At the r2SCAN level, KLi6IrO6 in R-3m (remark: without LO-TO splitting) shows a highest phonon wavenumber at q = 0 (without LO–TO splitting) of 672 cm^-1.
At the r2SCAN+U level, KVOF3 in Pnma (remark: without LO-TO splitting) shows a highest phonon wavenumber at q = 0 (without LO–TO splitting) of 1061 cm^-1.
At the r2SCAN level, GaCr3VSe8 in R3m (remark: has imaginary modes; without LO-TO splitting) shows a highest phonon wavenumber at q = 0 (without LO–TO splitting) of 290 cm^-1.
At the r2SCAN+rVV10 level, scandium thiophosphate (ScPS4) in P-1 (remark: without LO-TO splitting) shows a highest phonon wavenumber at q = 0 (without LO–TO splitting) of 606 cm^-1.
According to r2SCAN, BaNbF6 in C2/m (remark: has imaginary modes; without LO-TO splitting) has a highest phonon wavenumber at q = 0 (without LO–TO splitting) of 608 cm^-1.
At the r2SCAN+U level, Magnéli phase tetravanadium heptoxide (remark: without LO-TO splitting) shows a highest phonon wavenumber at q = 0 (without LO–TO splitting) of 738 cm^-1.
At the r2SCAN+rVV10 level, cubic rubidium lead trichloride (remark: has imaginary modes; without LO-TO splitting) shows a highest phonon wavenumber at q = 0 (without LO–TO splitting) of 148 cm^-1.
According to r2SCAN, CaCu3O4 in Pm-3n (remark: without LO-TO splitting) has a highest phonon wavenumber at q = 0 (without LO–TO splitting) of 541 cm^-1.
At the r2SCAN level, Ca2LaAgS4 in P2/m (remark: has imaginary modes; without LO-TO splitting) shows a highest phonon wavenumber at q = 0 (without LO–TO splitting) of 293 cm^-1.
At the r2SCAN level, Y2GeO4(CO3) in P-1 (remark: without LO-TO splitting) shows a highest phonon wavenumber at q = 0 (without LO–TO splitting) of 1466 cm^-1.
According to r2SCAN+rVV10, AgBi2SbS6 in R3 (remark: without LO-TO splitting) has a highest phonon wavenumber at q = 0 (without LO–TO splitting) of 321 cm^-1.
At the r2SCAN+rVV10 level, CaSn2F6 in P-1 (remark: without LO-TO splitting) shows a highest phonon wavenumber at q = 0 (without LO–TO splitting) of 504 cm^-1.
According to r2SCAN, CaLaO(BO3) in Pnma (remark: without LO-TO splitting) has a highest phonon wavenumber at q = 0 (without LO–TO splitting) of 1301 cm^-1.
According to r2SCAN, CaAg(SeO3)2 in C2/c (remark: without LO-TO splitting) has a highest phonon wavenumber at q = 0 (without LO–TO splitting) of 865 cm^-1.
According to r2SCAN, BaPtS3 in P63/mmc (remark: has imaginary modes; without LO-TO splitting) has a highest phonon wavenumber at q = 0 (without LO–TO splitting) of 366 cm^-1.
At the r2SCAN+rVV10 level, thorium nitride bromide (ThNBr) in P4/nmm (remark: without LO-TO splitting) shows a highest phonon wavenumber at q = 0 (without LO–TO splitting) of 566 cm^-1.
According to r2SCAN, LaMg3P3 in P63/mmc (remark: has imaginary modes; without LO-TO splitting) has a highest phonon wavenumber at q = 0 (without LO–TO splitting) of 441 cm^-1.
According to r2SCAN, ScTe in P63/mmc (remark: without LO-TO splitting) has a highest phonon wavenumber at q = 0 (without LO–TO splitting) of 218 cm^-1.
According to r2SCAN+rVV10, K3I2Br in P-3m1 (remark: without LO-TO splitting) has a highest phonon wavenumber at q = 0 (without LO–TO splitting) of 145 cm^-1.
At the r2SCAN level, Sr2Sn(OH)8 in P21/c (remark: without LO-TO splitting) shows a highest phonon wavenumber at q = 0 (without LO–TO splitting) of 3768 cm^-1.
At the r2SCAN+U level, Sr3FeSn2O9 in P-3m1 (remark: has imaginary modes; without LO-TO splitting) shows a highest phonon wavenumber at q = 0 (without LO–TO splitting) of 823 cm^-1.
At the r2SCAN level, beta-K2SO4-type thallium(I) selenate (remark: without LO-TO splitting) shows a highest phonon wavenumber at q = 0 (without LO–TO splitting) of 860 cm^-1.
According to r2SCAN+rVV10, BiInS in C2/m (remark: without LO-TO splitting) has a highest phonon wavenumber at q = 0 (without LO–TO splitting) of 266 cm^-1.
At the r2SCAN+rVV10 level, CsBaPS4 in Pnma (remark: without LO-TO splitting) shows a highest phonon wavenumber at q = 0 (without LO–TO splitting) of 579 cm^-1.